Calculated properties

DFT (r2SCAN) predicts that Li3Sc2Se6U [C2/m] has an n-type DOS effective mass of 1.2 mₑ, a conduction band effective density of states Nc at 300 K of 3.2e+19 cm⁻³, a gap to the next-higher conduction band in the same spin channel of 0.27 eV, a hole mass of 11 mₑ, a hole DOS mass mdh of 12 mₑ and a 300 K effective density of valence-band states NV of 1e+21 cm⁻³.
r2SCAN+rVV10 predicts that C11H10N4 [P-1] has an n-type DOS effective mass of 2.9 mₑ, a conduction band effective density of states Nc at 300 K of 1.3e+20 cm⁻³, an energy separation between the two lowest conduction bands of 0.36 eV, a hole mass of 6.3 mₑ, a hole DOS mass mdh of 8.9 mₑ and a 300 K effective density of valence-band states NV of 6.6e+20 cm⁻³.